Simulation summary

Calculations on Bi$_\text{Sn}$ in ordered Sn$_{0.5}$Si$_{1.5}$GeC in R3m (1/4 substitution) with rSCAN (remark: doubtful: it includes the strain energy of another functional's geometry) yield a substitution energy E$_{sub}$ of 1.9 eV.
Calculations on Sb substituting for Si (site 1 of 3) in TiSi3C4 in P3m1 (1 in 12) with LDA (remark: doubtful: it includes the strain energy of another functional's geometry) yield a substitution energy E$_{sub}$ of 3.2 eV.
Calculations on Al$_\text{Ga}$ (4-fold site) in Ga$_{4}$O$_{8}$Sn in C2/m (1/8 substitution) with PBE+D3 (remark: doubtful: it includes the strain energy of another functional's geometry) yield a substitution energy E$_{sub}$ of -2.9 eV.
Calculations on C$_\text{N}$ in zinc-blende indium nitride (1/16 substitution) with LAK (remark: doubtful: it includes the strain energy of another functional's geometry) yield a substitution energy E$_{sub}$ of 3.3 eV.
Calculations on Pb$_\text{Al}$ (site 4 of 5) in Al$_{5}$AsIn$_{2}$Sb$_{6}$ in P1 (1/10 substitution) with r2SCAN+SOC (remark: doubtful: it includes the strain energy of another functional's geometry) yield a substitution energy E$_{sub}$ of 1.3 eV.
Calculations on Cu$_\text{Mg}$ in CdMgO$_{3}$Zn in P3m1 ((0001)-oriented, in-plane biaxial strain of -1%, 1 of 4 sites doped) with PET-OMat-S (machine-learned potential) yield a substitution energy E$_{sub}$ of 4.7 eV.
Calculations on Cl$_\text{O}$ in HLaO in P4/nmm (1/8 substitution) with SevenNet-l3i5 (machine-learned potential) yield a substitution energy E$_{sub}$ of 2.6 eV.
Calculations on Bi$_\text{Sb}$ in GaGe$_{2}$SbTe$_{5}$ in P3m1 (1/4 substitution) with MACE-MPA-0 (machine-learned potential) (remark: doubtful: it includes the strain energy of another functional's geometry) yield a substitution energy E$_{sub}$ of -0.2 eV.
With r2SCAN, we obtain for Be$_\text{B}$ in BBaF$_{2}$InO$_{3}$ in P-62c (1/6 substitution) (remark: doubtful: it includes the strain energy of another functional's geometry) a substitution energy E$_{sub}$ of 3.5 eV.
With PBEsol, we obtain for Pb$_\text{Ag}$ in sylvanite AgAuTe$_{4}$ (1/4 substitution) (remark: doubtful) a substitution energy E$_{sub}$ of 0.0 eV.
Calculations on Bi$_\text{Te}$ (site 6 of 6) in ordered MoSe$_{0.5}$Te$_{1.5}$ in P3m1 (1/18 substitution) with PET-OMat-S (machine-learned potential) (remark: doubtful: it includes the strain energy of another functional's geometry) yield a substitution energy E$_{sub}$ of 1.1 eV.
With PBEsol, we obtain for As substituting for Se (next to 3 Sn) in a sheet of TiSn2Se6 (1 in 18) a substitution energy E$_{sub}$ of 1.4 eV.
With LDA, we obtain for Si$_\text{N}$ (site 6 of 6) in ordered Ga$_{0.5}$Al$_{0.5}$N in P3m1 (1/24 substitution) (remark: doubtful: it includes the strain energy of another functional's geometry) a substitution energy E$_{sub}$ of 6.9 eV.
With PET-OMat-S (machine-learned potential), we obtain for Mg substituting for In (next to 3 As and 1 P) in In2GaPAs2 in P3m1 (1 in 8) a substitution energy E$_{sub}$ of -0.1 eV.
Calculations on Co$_\text{Ti}$ in NaO$_{2}$Ti in R3m (1/7 substitution) with PBEsol yield a substitution energy E$_{sub}$ of 3.5 eV.
With PET-OMat-S (machine-learned potential), we obtain for Sb$_\text{Te}$ in cinnabar-type mercury telluride ((0001)-oriented, in-plane biaxial strain of +2.25%, 1 of 12 sites doped) a substitution energy E$_{sub}$ of 0.7 eV.